Computed values

r2SCAN+rVV10 predicts that a free-standing (100) film of 8 cation layers cut from tetragonal (P42/nmc) HfO2 (indexed on a 3.6 × 3.6 × 5.2 Å cell, 1×2 cell, bare) (remark: not checked against measurements; it may have no barrier to the lower form; only metastable; the k-mesh can miss a band edge) has an electron affinity (E_vac − bulk E_C), higher-E_vac face of 2.09 eV and an electron affinity from the bulk CBM at the surface with the lower vacuum level of 1.62 eV.
RPBE on r2SCAN+rVV10 geometries gives a wurtzite Al₀.₆₇Sc₀.₃₃N(0001) film sandwiched between two Al(111) electrodes under short-circuit boundary conditions (8 cation planes thick, ordered alloy with zigzag chains of the rarer cation, fcc Al strained to fit the film, abrupt single-domain model, with 1/3 N removed for each outermost cation at its top interface, polarized toward the top interface) (remark: not checked against measurements; an electrode reconstructed; an electrode reconstructed in the reference capacitor) a ΔΦ_Bn (top interface, vs. stoichiometric interface) of -0.57 eV.
PBE0-D3(BJ) gives the gas-phase reaction SiMe → Si + Me a bond dissociation enthalpy (BDE) at 298 K of 293.5 kJ/mol and a reaction entropy change at 298 K, 1 bar of 115 J/(mol K).
scalar-relativistic ωB97M-V predicts that a pair of neutral Sc and Ga atoms in vacuum (lowest potential curve found, separated-atom asymptote set to zero) (remark: not checked against measurements) has an E_int at R = 1.8 Å of 3.888 eV, an E_int at R = 2 Å of 1.521 eV, an E_int at R = 2.2 Å of 0.204 eV and an E_int at R = 2.4 Å of -0.467 eV.
RPBE predicts that AlN (P6₃mc) (wurtzite-type, sheared along [11-2-3] on (11-22) with the remaining stresses relaxed to zero) has a true stress in shear at 14.7% strain of 13.1 GPa, a true stress in shear at 15.8% strain of 13.1 GPa and a true stress in shear at 17.5% strain of 11.9 GPa.
rev-vdW-DF2 gives the loss of one Br atom from adsorbed Al(CH₃)₂Br to the Mo(321) surface, leaving Al(CH₃)₂* and Br* (remark: this method puts whole depositions too far uphill) a surface reaction energy ΔE, each adsorbate in its own cell of -0.66 eV.
DFT-HSE06 predicts that Cr_W–H_ad complex in free-standing monolayer 2H-WSe₂ (remark: the same atoms are lower as another defect; such sites, shapes and spins missed their lab check) has a distance from H to the nearest Se atom, charge state q = -1 of 1.49 Å, a H atom height h relative to the outer atomic plane of the sheet at charge -1 of 1.13 Å, a Bader charge of the H atom in charge state -1 of -0.10 e, a total magnetic moment (spin only) in charge state -2 of 3 μB, a distance from Cr to the nearest Se atom, charge state q = -2 of 2.41 Å and a Bader charge of the Cr atom in charge state -2 of 1.10 e.
DFT-r2SCAN predicts that interstitial H in amorphous In-Ga-Zn oxide (In:Ga:Zn = 2:3:1) (charge -1, as a hydroxyl whose O is bonded to In at 2.11 Å, In at 2.46 Å, In at 2.51 Å, with the next O 2.03 Å from H) (remark: a learned potential made the glass; this method's wavenumbers just missed their lab check) has a calculated harmonic O-H stretch frequency of 3524 cm-1, a R_O-H of 0.977 Å and a QTAIM charge of H of 0.60 e.
r2SCAN+rVV10 predicts that a rearranged form of bare β-Ga2O3(010), after adsorbing 15.3 HF per nm² (1.37 nm² cell) (remark: a rebuilt layer, which a real surface needn't reach) has a Q_Bader (mean, before modification) of surface O that ends up bonded to 1 added H of -1.31 e, a mean net atomic charge (Bader) after modification, surface O with 1 added H neighbors of -1.30 e, an initial mean bond distance to back-bonded Ga neighbours, intact bonds, for surface O that takes up 1 added H of 1.910 Å and a mean interatomic distance along intact O–Ga back bonds in the modified surface, for surface O binding 1 added H of 1.903 Å.
HSE06 (partly with r2SCAN force constants) + T-matrix and Boltzmann transport gives Mgᵢ in cubic BP (defect charge +2, concentration 1e20 cm⁻³, carrier-phonon scattering not included) (remark: the same calculation in r2SCAN missed its lab check on dopants that give free carriers; from a small supercell, whose images affect the defect strongly) an avg. phonon-defect relaxation rate 1/τ_def (f = 1.5 THz) of 0.045 ns⁻¹, an avg. phonon-defect relaxation rate 1/τ_def (f = 2 THz) of 0.15 ns⁻¹, an avg. phonon-defect relaxation rate 1/τ_def (f = 3 THz) of 0.83 ns⁻¹, an avg. phonon-defect relaxation rate 1/τ_def (f = 4 THz) of 3.1 ns⁻¹, an avg. phonon-defect relaxation rate 1/τ_def (f = 6 THz) of 29 ns⁻¹ and an avg. phonon-defect relaxation rate 1/τ_def (f = 8 THz) of 99 ns⁻¹.
r2SCAN+rVV10 predicts that HF on a-Al₂O₃ with 7.2 F per nm² (0.90 intact molecules per nm²) (remark: not checked against measurements; one small patch, and a learned potential made the glass; the surface is metastable, as it has a lower form; at best metastable, as a reacted form is lower in r2SCAN+rVV10; a bond of the surface opens) has a binding energy to the surface (negative if bound) of -1.00 eV.
transition-state theory on r2SCAN+rVV10 gives the reaction MoO2Cl* → MoO2* + Cl* (further dissociation; following MoO2Cl2 → MoO2Cl* + Cl*; the grafted Mo is bonded to three Ru of the surface) on bare Ru(0001) (1.01 nm² cell) (remark: not checked against measurements; a higher saddle may lie on the way) a log10[k(100 °C)/s⁻¹] of 4.8, a log10[k(200 °C)/s⁻¹] of 6.4, a log10[k(300 °C)/s⁻¹] of 7.3 and a log10[k(400 °C)/s⁻¹] of 8.0.
harmonic transition-state theory on rev-vdW-DF2 predicts that the reaction Ti(N(CH3)2)(NH2)(Cp)* → Ti(HN(CH3)2)Cp(NH)* on N/Ti-terminated TiN(100) (remark: this method missed its lab check on barriers; further bonds break past the saddle) has a log₁₀ of the forward rate constant k_f (s⁻¹) at 200 °C of -4.1, a log₁₀ of the forward rate constant k_f (s⁻¹) at 300 °C of -1.1, a log₁₀ of the forward rate constant k_f (s⁻¹) at 400 °C of 1.1 and a log10 k_r (s⁻¹) for the reverse reaction at 300 °C of 8.3.
ωB97M-V//ωB97X-D3(BJ) predicts that the gas-phase ligand exchange SiH(CH3)3 + Zn(C2H5)2 → Si(CH2CH3)(CH3)3 + ZnH(C2H5) has a ratio of the Eckart tunneling-corrected to the uncorrected rate constant for the highest TS at 100 °C of 1, a ratio of the Eckart tunneling-corrected to the uncorrected rate constant for the highest TS at 200 °C of 1, a ratio of the Eckart tunneling-corrected to the uncorrected rate constant for the highest TS at 300 °C of 1 and a ratio of the Eckart tunneling-corrected to the uncorrected rate constant for the highest TS at 400 °C of 1.
DFT-HSE06 gives a Si dangling bond (backed by three C) near the interface of Al2O3 on 4H-SiC(0001) (0.9 Å into the 4H-SiC from interface 1, the Si face, (0001), of 4H-SiC against Al2O3, total charge +1, reaction: Si-H + H on an anion → bare Si + H2) (remark: one path at one site in one model; the end was held apart, and is no minimum; the H2 is bound to the site; a doubtful saddle; no saddle lies above both ends; this method missed its lab check) a back-reaction barrier, E_b,rev of 0.00 eV.
DFT-r2SCAN gives holes self-trapped as a peroxide in the +2 charge state in amorphous indium gallium oxide (In:Ga atomic ratio 1:2) (in a few-Å radius around an O site at the VB edge, original nearest neighbors Ga 1.80 Å, In 2.13 Å, In 2.20 Å) (remark: a learned potential made the glass; not checked against measurements, and a related check on crystals missed; one site in one model) a transition level (2+/0) below E_c of 1.48 eV and a transition level (2+/0) above E_v of 0.29 eV.
PBEsol on HSE06 geometries gives a nearest-neighbor V_{C}–V_{C} pair in 3C-CSi (F-43m) (3C polytype, charge +1, spin 1/2, about Cs symmetry, nucleus: Si with 2 C at 2.02 Å and 3 Si at 2.38 to 2.63 Å, 2.63 Å from the atom with the most spin) (remark: the isotropic part lacks core polarization) a ²⁹Si isotropic hyperfine coupling constant of 33.3 MHz and an anisotropic ²⁹Si hyperfine constant b (A∥ = a + 2b) of -6.57 MHz.
LAK with a full core hole on r2SCAN geometries gives an O atom (neighbours Ga at 1.83 Å (which has 4 O), Zn at 1.98 Å (4 O), In at 2.14 Å (5 O)) in amorphous In-Ga-Zn oxide (In:Ga:Zn = 1:1:4) (defect-free, quenched sample 3, 1 eV broadening, energy scale calibrated to ZnO's measured peak) (remark: not checked against measurements; a learned potential made the glass) an O K-edge σ_abs at peak 1 of 5 of 0.92 Mb, a X-ray absorption cross-section σ at the 2nd of 5 O K-edge peaks of 0.98 Mb, a σ_abs at the 3rd of 5 O K-edge peaks of 0.82 Mb, an O K-edge XAS peak cross-section (peak 4 of 5) of 0.43 Mb and an O K-edge XAS peak cross-section (peak 5 of 5) of 0.44 Mb.
CCSD(T)//ωB97X-D3(BJ) gives the electron-induced dipolar dissociation of gaseous SnBrI₂ into Br⁻ and rearranged SnI₂⁺ (remark: not checked against measurements) a thermochemical onset at 0 K of 7.03 eV.
r2SCAN-D4//PBE0-D3(BJ) predicts that the gas-phase reaction TaCl4(OEt) → TaCl4 + OEt (remark: not checked against measurements) has a bond dissociation enthalpy (BDE) at 298 K of 381.6 kJ/mol.
PBE0-D3(BJ) predicts that the gas-phase reaction ZnCl(OAc) → ZnCl + OAc has a shortest Zn-O distance to the leaving ligand in the reactant of 2.000 Å, a d_max(Zn-O) to the leaving ligand in the reactant of 2.003 Å, a Σ(Wiberg-Mayer bond orders) to the leaving ligand of 0.42, a Bader charge of the leaving ligand in the reactant of -0.65 e and a D_e (frozen fragment geometries) of 423 kJ/mol.
LDA on r2SCAN+rVV10 geometries gives an M-phase (P21/c) ZrO₂ (001) film with 6 layers of metal ions and vacuum on both sides (HCl uptake: 2 per 27 Å² per face) (remark: not checked against measurements) a surface energy σ (mean of both faces, relative to the crystal and free HCl at 0 K) of -0.42 J m⁻², a relative energy ΔE taking the bulk m-phase (P21/c) and isolated HCl at 0 K as zero of -118.2 meV per cation and a binding energy per adsorbed HCl relative to the pristine film (negative for favorable binding) of -1.896 eV.
PBEsol on rescaled r2SCAN geometries (VASP) predicts that Ga_Si at the (111) extrinsic stacking fault in Si (Fd-3m) (in the q = -1 charge state) (remark: not checked against measurements) has a segregation energy at the site closest to the fault plane (negative = bound) of -0.008 eV and a segregation energy at the lowest-energy site near the fault (negative = bound) of -0.025 eV.
r2SCAN on r2SCAN+rVV10 geometries gives the reaction Si-N + HBr → Si-Br + H-N of one molecule with one Si-N bond in amorphous SiN:H containing 20 at.% hydrogen (modeled as Si₄₄N₆₂H₂₆) (bond selected as typical, Si–N distance 1.74 Å, first shell of 4 N for the attacked Si and 3 Si for the leaving N, Si–N–Si angles involving the bond 116°, 126°) (remark: the same calculation in r2SCAN+rVV10 missed its lab check on reaction energies; the glass is a bond-switching model; the molecule splits at another bond first) a ΔE_r with respect to the isolated gas molecule and the empty glass host (exothermic if < 0) of 1.53 eV.
r2SCAN+rVV10 gives the tetragonal (P42/nmc) phase of Hf₀.₅Zr₀.₅O₂ doped with Ca on 6.25% of cation sites, with 3.12% of the O sites vacant for charge compensation (coherent with the (001) plane of the polar phase at +2% biaxial strain, in its own most stable orientation, one SQS supercell (Hf₁₅Zr₁₅Ca₂O₆₂)) (remark: the tetragonal cell is distorted, and is tetragonal only on average) a mean Born effective charge on Ca atoms of 2.53 e, a mean Born effective charge on Hf atoms of 5.18 e, a mean Born effective charge on Zr atoms of 5.28 e and a mean Born effective charge on O atoms of -2.61 e.
ωB97M-V//ωB97X-D3(BJ) predicts that gaseous BHBr2 (name: dibromoborane) has a bromine 4p content of the orbital vacated by vertical electron removal of 97 % and an RMS radius of the orbital vacated by vertical ionization of 1.9 Å.
PBE0-D3(BJ)//ωB97X-D3(BJ) gives dissociative electron ionisation of an isolated SnF(NH₂)₂ molecule into Sn(NH₂)₂⁺, atomic fluorine and 2 outgoing electrons (remark: not checked against measurements) a thermochemical onset at 0 K of 11.50 eV.
DFT-HSE06 predicts that a vacancy of In in bixbyite In2O3 (Ia-3) (on the In site with 6 O neighbours at a mean 2.19 Å, net spin 3 μB at charge +2 and 2 μB at charge +1) (remark: the same atoms are lower as another defect; the spin is unsure; such energies were too low in their lab check) has a vertical emission energy for radiative capture of an electron by the defect in charge state +2 of 0.94 eV.
r2SCAN on HSE06 geometries predicts that a nearest-neighbor N_{O}–Hᵢ pair in hafnon (HfO₄Si) (charge +1, spin 1/2, about C1 symmetry, nucleus: Si with 3 O at 1.60 to 1.61 Å and 1 N at 1.75 Å, 1.75 Å from the atom with the most spin) (remark: this charge is never the stable one) has a site spin magnetisation (Voronoi-cell integration) of -0.005 electrons.
B2GP-PLYP-D3(BJ)//ωB97X-D3(BJ) gives the gas-phase ion-pair formation e⁻ + AsH2(NMe2) → AsH2⁻ + NMe2⁺ + e⁻ (remark: not checked against measurements; a ground state's spin is unsure; the ion is taken intact, though it has a lower isomer) a thermochemical onset at 0 K of 9.97 eV.
transition-state theory on r2SCAN+rVV10 predicts that the reaction O-WF5* + H2O2 → O-WF4(OOH)* + HF (co-reactant's ligand exchange; following O-H* + WF6 → O-WF5* + HF; the grafted W is bonded to one O of the surface) on α-cristobalite SiO2(101) with 4.9 single silanols per nm² (1.63 nm² cell) (remark: this method missed its lab check on barriers; a lower path may exist; the products lie above the transition state) has a log10(rate/s⁻¹) per free site from the gas at 1 Torr, 100 °C of -1.1, a log10(rate/s⁻¹) per free site from the gas at 1 Torr, 200 °C of -1.0, a log10(rate/s⁻¹) per free site from the gas at 1 Torr, 300 °C of -1.0, a log10(rate/s⁻¹) per free site from the gas at 1 Torr, 400 °C of -0.9, a log10 of the surface reaction rate constant in s⁻¹, starting from the adsorbed state, at 100 °C of 1.1 and a log10 of the surface reaction rate constant in s⁻¹, starting from the adsorbed state, at 200 °C of 3.1.
ωB97M-V//ωB97X-D3(BJ) predicts that S atom loss from gaseous WSCl to form WCl (remark: not checked against measurements) has a dissociation energy at 0 K of 5.46 eV.